Calculated properties

rev-vdW-DF2 predicts that 2L α-In<sub>2</sub>Se<sub>3</sub> (tetrahedral sides inward, AcBbA/BcCaB → AcBbA/CaAbC sliding) (biaxial strain ε = +2%, site order: bottom to top, uppercase = anion) (remark: not checked against measurements; a layer's own planes slip at some shifts, so it may keep its form only by symmetry; sensitive to the choice of valence shells) has an interlayer binding energy of 15.73 meV/Å² and a peak interlayer shear stress of 337 MPa. rev-vdW-DF2 gives a bilayer of WSSe (Se-W-S from the bottom) on WSSe (S-W-Se from the bottom) sliding from AbA BcB to AbA CaC stacking (stacking sequence read from the bottom up, capital letters denote anions) (remark: not checked against measurements; sensitive to the choice of valence shells) an interlayer binding energy of 22.15 meV/Å², a sliding barrier of 14.41 meV per unit cell, a sliding barrier per area of 1.592 meV/Å² and a peak interlayer shear stress of 431 MPa.